DFT results

- uncovered (111) face of aluminum, F atom (bonded to Al of the surface) of reacted WF6 (split into F5W (on Al) and F (on Al)), θ = 0.91 nm⁻²: r2SCAN ΔSCF on r2SCAN+rVV10 geometries (remark: its lab check passed, but had no case like this; other products may be lower) F 1s core-electron binding energy (CEBE) from E_F on a scale anchored to one measured line 683.61 eV
- BiReO4 (Cmcm), DFT-r2SCAN optimised structure, a_0 < c_0 < b_0: r2SCAN + SOC G/A (ballistic) across (001) 0.256 ×10¹⁵ S/m², G/A (ballistic) across (100) 0.387 ×10¹⁵ S/m², G/A (ballistic) across (010) 0.0509 ×10¹⁵ S/m², G/A (ballistic) across (110) 0.378 ×10¹⁵ S/m², G/A (ballistic) across (101) 0.419 ×10¹⁵ S/m², G/A (ballistic) across (011) 0.241 ×10¹⁵ S/m²
- amorphous In-Ga-Zn oxide (In:Ga:Zn = 3:1:2), O atom (bonded to 2 In and 2 Zn; 3.08 Å from the defect) at an O vacancy (charge 0; the missing O was bonded to 1 In, 1 Ga and 2 Zn; nearest metals Ga at 1.8 Å, Zn at 1.9 Å, Zn at 2.4 Å, In at 2.5 Å and In at 3.4 Å): LAK on r2SCAN geometries (remark: such values missed their lab check; a learned potential made the glass) C_Q (e²qQ/h) of ¹⁷O 2.04 MHz
- amorphous In-Ga oxide (In:Ga = 2:1), O atom (bonded to 3 In and 1 Ga; 3.60 Å from the defect) at interstitial H (charge -1; as a hydroxyl; nearest metals Ga at 2.4 Å, In at 2.5 Å, Ga at 2.6 Å, In at 2.6 Å and In at 2.7 Å): HSE06 on r2SCAN geometries (remark: such values missed their lab check; a learned potential made the glass; metals trap two of the electrons, and in HSE06 such forms are almost never as stable as charge +1) C_Q (e²qQ/h) of ¹⁷O 1.72 MHz
- NiAl (Pm-3m), Mn on Al's site: DFT (r2SCAN) relaxation volume V_rel calculated with a supercell of 216 lattice sites 1.3 Å^3, shortest defect–Ni distance 2.52 Å, Bader charge of the Mn defect atom 0.60 e, on-site magnetic moment of the Mn point defect, component along the net moment of the supercell 3.67 μB
- gaseous PbF, name: lead monofluoride: ωB97X-D3(BJ) net atomic charge of lead in the Hirshfeld scheme 0.38 e, net atomic charge of fluorine in the Hirshfeld scheme -0.38 e, integrated spin density on the Pb atom (Hirshfeld partitioning) 0.96, integrated spin density on the F atom (Hirshfeld partitioning) 0.04
- BH2F(a) → BH2(a) + F(a) on the Rh(211) facet: r2SCAN+rVV10//rev-vdW-DF2 (remark: the same calculation in rev-vdW-DF2 missed its lab check; only an estimate, as no saddle converged; the slab's lower magnetic state isn't used) E_TS − E_IS, with the adsorbed reactant as initial state 2.12 eV, apparent activation energy relative to the gas-phase reactant -0.31 eV
- amorphous indium-gallium oxide (1:1 In:Ga), In atom (neighbours O at 2.15, 2.16, 2.19, 2.22 and 2.25 Å; nearest metal Ga at 3.20 Å; 4.97 Å from the defect) at an O vacancy (charge +1; the missing O was bonded to 2 In and 1 Ga; nearest metals In at 1.9 Å, In at 2.0 Å, Ga at 2.3 Å, Ga at 3.6 Å and Ga at 3.6 Å): HSE06 on r2SCAN geometries (remark: a learned potential made the glass; this form is never the stable one in HSE06) local s spin magnetization inside the PAW sphere 0.003 electrons, on-site p spin magnetisation within the PAW radius 0.001 electrons, local d spin magnetization in the PAW sphere 0.000 electrons
- surface-hydroxylated m-HfO2(-111) (2.3 OH_t and 2.3 OH_br per nm²), C atom (in C3H5O2; bonded to 3 H and C) of reacted EtCOOH (split into C3H5O2 (on Hf) and H (on O)), θ = 0.76 nm⁻²: r2SCAN ΔSCF on r2SCAN+rVV10 geometries (remark: not checked against measurements; other products may be lower) core-level C 1s binding-energy shift (relative to C bonded to 3 H and C in gaseous EtCOOH) -0.62 eV, initial-state part of the C 1s shift (relative to C bonded to 3 H and C in gaseous EtCOOH) 0.44 eV, final-state (screening) part of the C 1s shift (relative to C bonded to 3 H and C in gaseous EtCOOH) -1.06 eV
- CrB-type scandium monosilicide (Cmcm), (010) surface orientation, in-plane transport direction orthogonal to [001], no grain boundaries, purely diffuse surface scattering: r2SCAN + a Boltzmann size-effect model (remark: not checked against measurements; its bulk resistivity comes from a calculation that missed its lab check) resistivity at 295 K for a film thickness of 5 nm 80.4 μΩ cm, resistivity at 295 K for a film thickness of 10 nm 65.4 μΩ cm, resistivity at 295 K for a film thickness of 20 nm 56.9 μΩ cm
- gas-phase reaction SeH(tBu) → SeH2 + Me2C=CH2: CCSD(T)//PBE0-D3(BJ) (remark: not checked against measurements) enthalpy of activation at 298 K (one step) 227.0 kJ/mol
- gas-phase reaction AlBr3 → AlBr2 + Br: RPBE//PBE0-D3(BJ) (remark: not checked against measurements) reaction enthalpy at 298 K 363.3 kJ/mol
- diamond cubic elemental silicon, Ir on a lattice site, global-minimum configuration found for each charge state: DFT (r2SCAN) (+/0) donor level above the valence band 0.45 eV, pressure dependence of the (+1/0) level above E_V, d(E_T − E_V)/dP -2 meV/GPa, pressure dependence of the (+1/0) level depth below E_C, d(E_C − E_T)/dP -15 meV/GPa; vs lab value: Si (Fd-3m): defect level below the conduction band 0.62 eV (for Ir, donor, substitutional, DLTS)
- metathesis reaction MoF6 + SiH2Cl2 → MoClF5 + SiH2ClF in the gas phase: PBE0-D3(BJ)//ωB97X-D3(BJ) (remark: not checked against measurements) activation enthalpy ΔH‡ at 298 K for the singlet pathway from isolated reactants 104.2 kJ/mol
- gaseous Ru(C2H4)(CO)⁺, doublet, cation of: carbonyl(ethylene)ruthenium: ωB97M-V//ωB97X-D3(BJ) quartet–doublet electronic energy gap (E_Q − E_D) 0.25 eV
- H_i in a-In-Ga-O (In:Ga = 3:1), simulation cell of 180 atoms, sample ID 3, Fermi level at the conduction band bottom, energies vs. ½H2: HISS (remark: a learned potential made the glass; not checked against measurements) site-minimum formation energy, charge +1 -1.03 eV, formation energy at the most stable site in charge state -1 (hydride only at charge -1) 0.80 eV, formation energy E_f at the most favorable site for OH with two neighboring trapped electrons at charge -1 0.33 eV
- 4H-SiC(0001), with one H on each top Si atom, band of the Si-H stretch of SiH bonded to three C (4 modes per cell) at the reacting site after the step Si-H* + MoO2Cl2 → Si-MoO2Cl* + HCl, 1.0 nm² cell: rev-vdW-DF2 (remark: the product may have lower forms) harmonic vibrational frequency (intensity-weighted average) 2149 cm⁻¹
- tetragonal PbTiO3(001) film (space group P4mm) between two short-circuited VO2-terminated SrVO3(001) electrodes, 17 cation planes thick, ending in PbO, cubic perovskite SrVO3 strained to fit the film, abrupt single-domain model, at the interface that the polarization points away from: r2SCAN+rVV10 (remark: not checked against measurements) density of atomic contacts across the interface between film-side O and electrode-side V 6.6 per nm², shortest contact distance between film O and electrode V atoms 1.77 Å, average length of interfacial contacts between O atoms of the film and V atoms of the electrode 1.77 Å, density of atomic contacts across the interface between film-side Pb and electrode-side V 26.6 per nm², shortest contact distance between film Pb and electrode V atoms 3.46 Å, average length of interfacial contacts between Pb atoms of the film and V atoms of the electrode 3.46 Å
- gaseous RuCpEt, name: (cyclopentadienyl)(ethyl)ruthenium: ωB97M-V//ωB97X-D3(BJ) energy of the relaxed cation relative to the cation at the neutral geometry -0.34 eV, ΔE_relax (anion, neutral geometry → anion geometry) -0.24 eV
- the gas-phase dissociative electron attachment e⁻ + GaCl(NH3) → Ga(NH3) + Cl⁻: r2SCAN-D4//ωB97X-D3(BJ) (remark: not checked against measurements) reaction threshold energy from thermochemistry at 0 K 1.23 eV
- pristine α-Al2O3(0001), surface Al atom (bonded to 3 O, and to 2 Cl of the adsorbate; 0.5 Å above the adsorbate-free surface's top heavy atom) beside reacted Si2Cl6 (split into Cl5Si2 (on Al and O) and Cl (on Al)), θ = 0.73 nm⁻²: r2SCAN ΔSCF on r2SCAN+rVV10 geometries (remark: its lab check passed, but had no case like this; other products may be lower) E_B(Al 2p3/2) − E_B(substrate Al 2p3/2) 0.61 eV, initial-state contribution to the substrate-referenced aluminum 2p3/2 binding-energy shift 0.53 eV, relaxation contribution to the Al 2p3/2 chemical shift with respect to the substrate peak 0.08 eV
- scission of surface-bound CHNH2 into surface-bound NH2 and CH on Co(0001): r2SCAN+rVV10//rev-vdW-DF2 (remark: the same calculation in rev-vdW-DF2 missed its lab check) E_TS − E_IS, with the adsorbed reactant as initial state 1.02 eV
- [Zn(C3H4N2)(OH)(H2O)3]⁺ cation in water, trigonal bipyramidal, singlet, ligand bound by 1 ring N, protonated at ring N; ligand, in any protonation state: pyrazole: ωB97M-V/SMD//B3LYP-D4 with no outer waters E(HOMO) -9.911 eV, LUMO eigenvalue (state may have diffuse character) 0.481 eV, Gibbs energy of solvation in a continuum solvent -330.8 kJ/mol, μ about the COM 9.00 D
- surface reaction Cu(CH3C(O)CHC(CH2)O)(ads) → Cu(ads) + CH3C(O)CHC(CH2)O(ads) on θ-CuAl2(001), Al-terminated: optB88-vdW//rev-vdW-DF2 (remark: this method puts whole depositions too far uphill; the surface itself rearranges) ΔE of reaction with adsorbates at infinite separation -0.84 eV